Computed values

## B at the Σ9 (114)[1-10] symmetric tilt grain boundary in bcc Mo, one solute atom per 0.84 nm²
r²SCAN results
remark: not checked against measurements
solute segregation energy at the fracture surface, lowest-energy site of both surfaces, relative to an interstitial site in bulk Mo (negative means attraction to the surface): -3.00 eV